Computed values

1. Ta2CrMn2Co (C2/m, monoclinic): PBEsol+SOC density of states within about 0.2 eV of the Fermi energy 1.308 states/eV per atom
2. Pd2AgZn (Fm-3m, cubic), at 16 GPa: LDA density of states within about 0.2 eV of the Fermi energy 0.176 states/eV per atom, ⟨vF⟩ 9.975 10⁵ m/s
3. ZrIn2Ga (I4/mmm, tetragonal), at 1 GPa: LDA density of states within about 0.2 eV of the Fermi energy 0.289 states/eV per atom, ⟨vF⟩ 7.396 10⁵ m/s
4. TaAg3 (P-6m2, hexagonal): LDA density of states within about 0.2 eV of the Fermi energy 0.489 states/eV per atom, ⟨vF⟩ 6.259 10⁵ m/s
5. Fe2Co (P-3m1): WC density of states within about 0.2 eV of the Fermi energy 0.437 states/eV per atom, near-EF spin polarization -14.75 %, maximum site-projected spin moment 2.719 Bohr magnetons
6. AgCoP (F-43m, cubic): HSE06 density of states within about 0.2 eV of the Fermi energy 0.389 states/eV per atom, near-EF spin polarization -10.85 %, maximum site-projected spin moment 2.022 Bohr magnetons
7. SnCd3SSe3 (R3m, rhombohedral), at 0.5 GPa: rev-vdW-DF2 density of states within about 0.2 eV of the Fermi energy 0.123 states/eV per atom
8. Hf2Ge (I4/mcm, tetragonal), +4.5% [100] uniaxial strain, lateral dimensions fixed: rev-vdW-DF2 (remark: doubtful) density of states within about 0.2 eV of the Fermi energy 0.375 states/eV per atom